DFT results

r2SCAN meta-GGA run on Ni3RhSi4 in Pm finished: elastic constant (C46) = -5.9 GPa
r2SCAN meta-GGA run on Pd13Se2 in P-1 finished: elastic constant (C44) = 49.2 GPa, elastic constant (C55) = 40.8 GPa, elastic constant (C66) = 27.3 GPa, elastic constant (C14) = -11.9 GPa, elastic constant (C15) = 28.3 GPa, elastic constant (C16) = -10.4 GPa
r2SCAN meta-GGA run on Ir2Ga in P2/m finished: elastic constant (C46) = 16.6 GPa
r2SCAN meta-GGA run on Hf5S8 in C2/m finished: elastic constant (C44) = 52.4 GPa, elastic constant (C55) = 46.9 GPa, elastic constant (C66) = 44.7 GPa, elastic constant (C15) = 1.9 GPa, elastic constant (C25) = -7.8 GPa, elastic constant (C35) = 5.8 GPa
r2SCAN meta-GGA run on La3ONSe2 in C2/m finished: elastic constant (C46) = 11.2 GPa
r2SCAN meta-GGA run on Ti2TaFe3 in P4/mmm finished: elastic constant (C11) = 300 GPa, elastic constant (C12) = 104 GPa, elastic constant (C13) = 87.4 GPa, elastic constant (C33) = 316 GPa, elastic constant (C44) = 75.3 GPa, elastic constant (C66) = 75.7 GPa
r2SCAN meta-GGA run on Ag(O2)F in C2221 finished: elastic constant (C44) = 4.6 GPa, elastic constant (C55) = 15.0 GPa, elastic constant (C66) = 1.6 GPa
r2SCAN meta-GGA run on YZrAl2 in Pmmm finished: elastic constant (C44) = 77.6 GPa, elastic constant (C55) = 52.4 GPa, elastic constant (C66) = 81.1 GPa
r2SCAN meta-GGA run on Pt4B3 in C2/c finished: elastic constant (C44) = 34.3 GPa, elastic constant (C55) = 42.5 GPa, elastic constant (C66) = 24.3 GPa, elastic constant (C15) = 22.3 GPa, elastic constant (C25) = 26.8 GPa, elastic constant (C35) = -18.8 GPa
r2SCAN meta-GGA run on Sr3BiGaO6 in P21/c finished: elastic constant (C44) = 50.7 GPa, elastic constant (C55) = 53.4 GPa, elastic constant (C66) = 42.3 GPa, elastic constant (C15) = 1.8 GPa, elastic constant (C25) = 1.5 GPa, elastic constant (C35) = 2.4 GPa
r2SCAN meta-GGA run on Mg4RhPd2Ag in R-3m (remark: elastically unstable) finished: elastic constant (C11) = 161 GPa, elastic constant (C12) = 80.5 GPa, elastic constant (C13) = 57.5 GPa, elastic constant (C33) = 179 GPa, elastic constant (C44) = 15.0 GPa, elastic constant (C14) = -31.0 GPa
r2SCAN meta-GGA run on ScInGe in Cmcm finished: elastic constant (C11) = 138 GPa, elastic constant (C12) = 57.5 GPa, elastic constant (C13) = 46.4 GPa, elastic constant (C22) = 84.3 GPa, elastic constant (C23) = 53.3 GPa, elastic constant (C33) = 175 GPa
r2SCAN meta-GGA run on Sr2ZnGa7 in P-4m2 finished: elastic constant (C11) = 86.7 GPa, elastic constant (C12) = 43.7 GPa, elastic constant (C13) = 38.3 GPa, elastic constant (C33) = 115 GPa, elastic constant (C44) = 24.7 GPa, elastic constant (C66) = 35.3 GPa
r²SCAN+rVV10 run on CsCuUTe3 in Cmcm finished: elastic constant (C44) = 10.0 GPa, elastic constant (C55) = 15.7 GPa, elastic constant (C66) = 17.1 GPa
r2SCAN meta-GGA run on Nb3Zn2N in P4132 finished: elastic constant (C11) = 353 GPa, elastic constant (C12) = 129 GPa, elastic constant (C44) = 128 GPa
r2SCAN meta-GGA run on Cu2In3 in P-3m1 finished: elastic constant (C11) = 97.2 GPa, elastic constant (C12) = 72.3 GPa, elastic constant (C13) = 57.5 GPa, elastic constant (C33) = 112 GPa, elastic constant (C44) = 12.8 GPa, elastic constant (C14) = -13.1 GPa
r2SCAN meta-GGA run on SrLa2Pt9 in R-3m finished: elastic constant (C11) = 241 GPa, elastic constant (C12) = 130 GPa, elastic constant (C13) = 116 GPa, elastic constant (C33) = 262 GPa, elastic constant (C44) = 48.6 GPa, elastic constant (C14) = 13.2 GPa
r²SCAN+rVV10 run on CuSeO4·5H2O in P-1 finished: elastic constant (C11) = 72.3 GPa, elastic constant (C12) = 35.5 GPa, elastic constant (C13) = 28.6 GPa, elastic constant (C22) = 68.6 GPa, elastic constant (C23) = 22.8 GPa, elastic constant (C33) = 44.9 GPa
r2SCAN meta-GGA run on LaRh2Ga2 in P4/nmm finished: elastic constant (C11) = 173 GPa, elastic constant (C12) = 96.0 GPa, elastic constant (C13) = 104 GPa, elastic constant (C33) = 176 GPa, elastic constant (C44) = 28.7 GPa, elastic constant (C66) = 32.1 GPa
r2SCAN meta-GGA run on Ba2Pd3AuGe4 in P-4m2 finished: elastic constant (C11) = 129 GPa, elastic constant (C12) = 46.5 GPa, elastic constant (C13) = 64.9 GPa, elastic constant (C33) = 102 GPa, elastic constant (C44) = 38.0 GPa, elastic constant (C66) = 15.4 GPa
r2SCAN meta-GGA run on Y3RhPd2 in Cmmm finished: elastic constant (C44) = 32.5 GPa, elastic constant (C55) = 32.0 GPa, elastic constant (C66) = 39.4 GPa
r2SCAN meta-GGA run on Ca2PdSn in Amm2 finished: elastic constant (C44) = 21.3 GPa, elastic constant (C55) = 14.6 GPa, elastic constant (C66) = 18.7 GPa
r2SCAN meta-GGA run on Ca3Be2(HPO4)2(PO4)2·4H2O in P-1 finished: elastic constant (C44) = 40.0 GPa, elastic constant (C55) = 43.5 GPa, elastic constant (C66) = 49.3 GPa, elastic constant (C14) = -0.2 GPa, elastic constant (C15) = -2.8 GPa, elastic constant (C16) = -4.7 GPa
r2SCAN meta-GGA run on YAgMo2O8 in C2/m finished: elastic constant (C11) = 162 GPa, elastic constant (C12) = 72.6 GPa, elastic constant (C13) = 82.9 GPa, elastic constant (C22) = 168 GPa, elastic constant (C23) = 86.8 GPa, elastic constant (C33) = 178 GPa
r2SCAN meta-GGA run on Mn3N in P6322 finished: elastic constant (C11) = 191 GPa, elastic constant (C12) = 42.2 GPa, elastic constant (C13) = 41.5 GPa, elastic constant (C33) = 194 GPa, elastic constant (C44) = 81.2 GPa
r²SCAN+rVV10 run on C4H8ClCuOS in P21/c finished: elastic constant (C46) = -4.0 GPa
r²SCAN+rVV10 run on La3AlS6 in Cmc21 finished: elastic constant (C44) = 22.6 GPa, elastic constant (C55) = 19.4 GPa, elastic constant (C66) = 21.8 GPa
r2SCAN meta-GGA run on Hf3Au2Al4 in C2/m finished: elastic constant (C11) = 250 GPa, elastic constant (C12) = 95.9 GPa, elastic constant (C13) = 72.7 GPa, elastic constant (C22) = 251 GPa, elastic constant (C23) = 91.9 GPa, elastic constant (C33) = 235 GPa
r2SCAN meta-GGA run on Sr4Pt3Zn in Pmm2 finished: elastic constant (C11) = 67.0 GPa, elastic constant (C12) = 30.9 GPa, elastic constant (C13) = 32.7 GPa, elastic constant (C22) = 75.5 GPa, elastic constant (C23) = 36.3 GPa, elastic constant (C33) = 68.9 GPa
r2SCAN meta-GGA run on IrPd2Zn8 in Immm finished: elastic constant (C11) = 202 GPa, elastic constant (C12) = 100 GPa, elastic constant (C13) = 131 GPa, elastic constant (C22) = 175 GPa, elastic constant (C23) = 114 GPa, elastic constant (C33) = 152 GPa
r2SCAN meta-GGA run on La2RhIn8 in P4/mmm finished: elastic constant (C11) = 119 GPa, elastic constant (C12) = 39.2 GPa, elastic constant (C13) = 39.4 GPa, elastic constant (C33) = 113 GPa, elastic constant (C44) = 35.3 GPa, elastic constant (C66) = 37.5 GPa
r2SCAN meta-GGA run on Zr2TiNiIr2Al3 in Amm2 finished: elastic constant (C11) = 201 GPa, elastic constant (C12) = 148 GPa, elastic constant (C13) = 142 GPa, elastic constant (C22) = 259 GPa, elastic constant (C23) = 108 GPa, elastic constant (C33) = 279 GPa